Crystal & Case & Functional & Remark & Result \\
\hline
hydroxylated monoclinic HfO₂(-111) slab carrying 2.3 bridging and 2.3 terminal OH groups per square nanometer & band of the rock of CH2 bonded to C and Si (mixed with the rock of CH3 bonded to C; rock of CH2 bonded to two C; the higher in wavenumber of 2 such; one mode per cell) at the reacting site after the step O-H* + Si(nPr)Cl3 → O-Si(nPr)Cl2* + HCl, 1.3 nm² cell & r²SCAN+rVV10 & not checked against measurements; the product may have lower forms & infrared intensity I⊥ (per cell, field perpendicular to the surface plane) 3.4 km/mol \\
otherwise H-terminated Si(110) & band of the antisymmetric B-H stretch of BH2 bonded to two Ge (one mode per cell) at the reacting site after the step B2H6(g) → BH3* + BH3(g) (at two bonded surface atoms (bare Ge and bare Ge)), 1.3 nm² cell & r²SCAN+rVV10 & not checked against measurements; the product may have lower forms & infrared intensity I⊥ (per cell, field perpendicular to the surface plane) 1.4 km/mol \\
β-Si₃N₄(0001) (NH₂: 6.0 nm⁻², NH: 6.0 nm⁻²) & band of the wag of NH2 bonded to Hf and Si (the 4th highest in wavenumber of 4 such; one mode per cell) at the reacting site after the step N-H* + HfBr4 → N-HfBr3* + HBr, 1.5 nm² cell & PBEsol & not checked against measurements; the product may have lower forms; less sure, as it couples to atoms that were held & infrared intensity I⊥ (per cell, field perpendicular to the surface plane) 16 km/mol \\
hydroxylated (101) face of α-cristobalite SiO₂ with 4.9 OH nm⁻² present as single silanols & band of the O-H stretch of weakly hydrogen-bonded OH bonded to Si (the lower in wavenumber of 2 such; 4 modes per cell) at the reacting site after the step O-MoOCl3* + NH3 → O-MoOCl2(NH2)* + HCl (earlier: MoOCl4 binds at O-H and loses Cl as HCl), 1.6 nm² cell & PBEsol & not checked against measurements; the product may have lower forms; rough, from few k-points & in-plane infrared intensity Ix + Iy per cell 1700 km/mol \\
bare germanium (001) surface with a 2×1 reconstruction & band of the umbrella of CH3 bonded to Si (one mode per cell) at the reacting site after the step SiH3CH3(g) → SiH2CH3* + H* (at the two atoms of one dimer (bare Ge and bare Ge)), 2.6 nm² cell & rev-vdW-DF2 & not checked against measurements; the product may have lower forms & infrared intensity I⊥ (per cell, field perpendicular to the surface plane) 0.1 km/mol \\
Ru(0001) (clean) & band of the up-and-down vibration of H bonded to three Ru (the higher in wavenumber of 2 such; 3 modes per cell) at the reacting site after the step SiH2* → SiH* + H* (earlier: SiH4 dissociates at its bond to H, then the fragment gives H to the face), 1.0 nm² cell & rev-vdW-DF2 & not checked against measurements; one H had left the Si atom beforehand, which the equation doesn't show; the product may have lower forms & infrared intensity I⊥ (per cell, field perpendicular to the surface plane) 0.7 km/mol \\
(2×2)-O/Ir(111), 0.25 ML in fcc hollow sites & band of the Ir-C stretch of CH2 bonded to C and Ir (one mode per cell) at the reacting site after the step Ru(EtCp)2 → C14H17Ru* + H* (Ru(EtCp)2 dissociates at a C-H bond of an ethyl's CH3), 1.0 nm² cell & rev-vdW-DF2 & not checked against measurements; the product may have lower forms & infrared intensity I⊥ (per cell, field perpendicular to the surface plane) 0.1 km/mol \\
otherwise hydrogen-passivated Si₀.₇₅Ge₀.₂₅(001)-2×1 surface & band of the umbrella of SiH3 bonded to Si (2 modes per cell) at the reacting site after the step Si2H6(g) → SiH3* + SiH3* (at the two atoms of one dimer (bare Si and bare Si)), 2.4 nm² cell & rev-vdW-DF2 & not checked against measurements; the product may have lower forms & infrared intensity I⊥ (per cell, field perpendicular to the surface plane) 190 km/mol \\